DFT results

According to PBEsol on HSE06 geometries, tungsten on the hafnium site neighboring calcium on the hafnium site in monoclinic hafnium dioxide (No. 14) (charge +1, spin 1/2, about C1 symmetry, nucleus: Hf with 7 O at 2.05 to 2.26 Å, 3.78 Å from the atom with the most spin) (remark: this charge is never the stable one) has a net unpaired spin inside the atomic Voronoi polyhedron of -0.002 electrons.
At the PBEsol on HSE06 geometries level, vanadium on the silicon site neighboring fluorine on the carbon site in 4H-silicon carbide (No. 186) (4H polytype, charge -1, spin 3/2, on the hexagonal site of Si and the quasi-cubic site of C, about Cs symmetry, nucleus: Si with 4 C at 1.84 to 1.91 Å, 3.17 Å from the atom with the most spin, mean of 2 alike) shows a net unpaired spin inside the atomic Voronoi polyhedron of 0.016 electrons.
At the DD-PBE0 on HSE06 geometries level, Sn on Si's site next to Te on Si's site in diamond cubic Si (Fd-3m) (charge +1, spin 1/2, about C3v symmetry, nucleus: Si with 4 Si at 2.35 to 2.36 Å, 4.49 Å from the atom with the most spin, mean of 3 alike) (remark: probably depends on the cell's size) shows a net unpaired spin inside the atomic Voronoi polyhedron of 0.002 electrons.
At the hybrid DFT (HSE06) level, Y on Zr's site in ZrSiO4 (I41/amd) (charge +1, spin 1, about C1 symmetry, nucleus: Si with 4 O at 1.60 to 1.66 Å, 3.54 Å from the atom with the most spin) shows a net unpaired spin inside the atomic Voronoi polyhedron of -0.008 electrons, a s-orbital spin population in the atom's PAW sphere of -0.003 electrons and a p-projected spin magnetization within the atom's PAW sphere of -0.007 electrons.
According to PBEsol on HSE06 geometries, molybdenum on the germanium site in argutite (germanium oxide) (charge +1, spin 1/2, about D2h symmetry, nucleus: Mo with 6 O at 1.92 to 1.94 Å, part of the defect and with the most spin) has a net unpaired spin inside the atomic Voronoi polyhedron of 0.761 electrons.
According to hybrid DFT (HSE06), antimony on the tin site neighboring gallium on the tin site in rutile stannic oxide (No. 136) (charge +1, spin 1/2, about Cs symmetry, nucleus: Sn with 6 O at 2.05 to 2.09 Å, 4.72 Å from the atom with the most spin, mean of 2 alike) has a net unpaired spin inside the atomic Voronoi polyhedron of 0.000 electrons and a d contribution to the site's PAW-sphere spin magnetisation of 0.001 electrons.
According to DD-PBE0 on HSE06 geometries, magnesium on the aluminum site neighboring lanthanum on the aluminum site in α-aluminium oxide (No. 167) (charge 0, spin 1/2, about C1 symmetry, nucleus: La with 10 O at 2.14 to 3.01 Å, part of the defect, 4.1 Å from the atom with the most spin) has a net unpaired spin inside the atomic Voronoi polyhedron of 0.031 electrons.
According to hybrid DFT (HSE06), fluorine on the oxygen site neighboring fluorine on the oxygen site in HfZrO4 (HZO) (No. 7) (polar orthorhombic phase, Hf and Zr in alternate (001) planes, charge +1, spin 1/2, on the O site with 1 Hf and 2 Zr at a mean 2.11 Å and the O site with 2 Hf and 1 Zr at a mean 2.11 Å, about C1 symmetry, nucleus: Zr with 5 O at 2.13 to 2.22 Å and 2 F at 2.18 to 2.33 Å, with the most spin) (remark: this charge is never the stable one) has a net unpaired spin inside the atomic Voronoi polyhedron of 0.535 electrons, a s-orbital spin population in the atom's PAW sphere of 0.045 electrons, a p-projected spin magnetization within the atom's PAW sphere of 0.001 electrons, a d contribution to the site's PAW-sphere spin magnetisation of 0.404 electrons and a f-orbital spin population in the atom's PAW sphere of 0.001 electrons.
At the PBEsol on HSE06 geometries level, Cr on Si's site in Si2N2O (Cmc21) (charge +1, spin 1/2, about C1 symmetry, nucleus: Si with 1 O at 1.61 Å and 3 N at 1.71 to 1.77 Å, 3.02 Å from the atom with the most spin) shows a net unpaired spin inside the atomic Voronoi polyhedron of 0.010 electrons.
At the r²SCAN on HSE06 geometries level, chromium on a lattice site in diamond-cubic germanium (No. 227) (at the measured lattice, charge -1, spin 3/2, about C3v symmetry, nucleus: Ge with 3 Ge at 2.43 Å and 1 Cr at 2.45 Å, 2.45 Å from the atom with the most spin) (remark: may be spin-contaminated; sensitive to the k-mesh) shows a net unpaired spin inside the atomic Voronoi polyhedron of -0.017 electrons.
At the DD-PBE0 on HSE06 geometries level, hydrogen in an interstitial position neighboring tellurium on the phosphorus site in cubic gallium(III) phosphide (charge +1, spin 1/2, about Cs symmetry, nucleus: Ga with 3 P at 2.32 to 2.36 Å, 1 H at 2.61 Å and 1 Te at 2.66 Å, 3.69 Å from the atom with the most spin) (remark: this charge is never the stable one) shows a net unpaired spin inside the atomic Voronoi polyhedron of 0.041 electrons.
According to r²SCAN on HSE06 geometries, K on Ga's site in β-Ga2O3 (C2/m) (charge +2, spin 2, on the Ga site with 4 O at a mean 1.84 Å, about C1 symmetry, nucleus: O with 2 Ga at 1.85 to 1.87 Å and 1 K at 2.29 Å, 3.77 Å from the atom with the most spin) (remark: a lower, rearranged state exists; the ground state is unsure) has a net unpaired spin inside the atomic Voronoi polyhedron of 0.613 electrons.
At the r²SCAN on HSE06 geometries level, potassium in an interstitial position neighboring carbon on the oxygen site in α-quartz silicon dioxide (No. 154) (charge 0, spin 1/2, about C1 symmetry, nucleus: C with 3 Si at 1.82 to 1.84 Å, part of the defect and with the most spin) shows a net unpaired spin inside the atomic Voronoi polyhedron of 0.813 electrons.
According to DD-PBE0 on HSE06 geometries, titanium on the hafnium site neighboring antisite silicon on the hafnium sublattice in zircon-type hafnium orthosilicate (charge -1, spin 1/2, about Cs symmetry, nucleus: Ti with 7 O at 1.97 to 2.21 Å, part of the defect and with the most spin) has a net unpaired spin inside the atomic Voronoi polyhedron of 0.921 electrons.
At the r²SCAN on HSE06 geometries level, Hf on Y's site next to a vacancy of Y in cubic Y2O3 (Ia-3) (charge -1, spin 1/2, on the Y site with 6 O at a mean 2.28 Å and the Y site with 6 O at a mean 2.28 Å, about C1 symmetry, nucleus: Hf with 6 O at 1.98 to 2.27 Å, part of the defect, 5.67 Å from the atom with the most spin) (remark: this charge is never the stable one) shows a net unpaired spin inside the atomic Voronoi polyhedron of 0.000 electrons.
According to DD-PBE0 on HSE06 geometries, palladium on the gallium site in zinc blende gallium(III) arsenide (No. 216) (charge 0, spin 3/2, about Td symmetry, nucleus: Ga with 4 As at 2.45 Å, 6.94 Å from the atom with the most spin, mean of 12 alike) (remark: the ground state is unsure) has a net unpaired spin inside the atomic Voronoi polyhedron of 0.000 electrons.
According to hybrid DFT (HSE06), manganese in an interstitial position in zinc blende SiGe (an ordered alloy, charge +1, spin 2, about C3v symmetry, nucleus: Ge with 4 Si at 2.40 to 2.46 Å and 1 Mn at 2.81 Å, 2.81 Å from the atom with the most spin, mean of 3 alike) has a net unpaired spin inside the atomic Voronoi polyhedron of 0.021 electrons, a s-orbital spin population in the atom's PAW sphere of 0.003 electrons and a p-projected spin magnetization within the atom's PAW sphere of 0.012 electrons.
At the PBEsol on HSE06 geometries level, iridium on the zirconium site in monoclinic zirconium oxide (charge +1, spin 1, about C1 symmetry, nucleus: Ir with 6 O at 1.85 to 2.05 Å, part of the defect and with the most spin) (remark: the ground state is unsure) shows a net unpaired spin inside the atomic Voronoi polyhedron of 1.098 electrons.
According to PBEsol on HSE06 geometries, titanium on the lanthanum site in A-type lanthanum(III) oxide (charge +2, spin 1/2, about Cs symmetry, nucleus: La with 7 O at 2.35 to 2.83 Å, 4.98 Å from the atom with the most spin, mean of 2 alike) has a net unpaired spin inside the atomic Voronoi polyhedron of 0.001 electrons.
According to r²SCAN on HSE06 geometries, a lattice vacancy neighboring nitrogen on a lattice site in diamond (carbon) (charge 0, spin 1/2, about Cs symmetry, nucleus: C with 4 C at 1.54 to 1.56 Å, 2.43 Å from the atom with the most spin, mean of 2 alike) (remark: may be spin-contaminated) has a net unpaired spin inside the atomic Voronoi polyhedron of 0.038 electrons.
According to r²SCAN on HSE06 geometries, a missing oxygen atom in rutile titania (No. 136) (charge 0, spin 1, about C1 symmetry, nucleus: O with 3 Ti at 1.88 to 1.98 Å, 8.35 Å from the atom with the most spin) has a net unpaired spin inside the atomic Voronoi polyhedron of 0.013 electrons.
According to PBEsol on HSE06 geometries, iridium in an interstitial position in beta-silicon nitride (charge 0, spin 1/2, about C1 symmetry, nucleus: Si with 4 N at 1.74 to 1.82 Å and 1 Ir at 2.34 Å, 2.34 Å from the atom with the most spin) has a net unpaired spin inside the atomic Voronoi polyhedron of -0.001 electrons.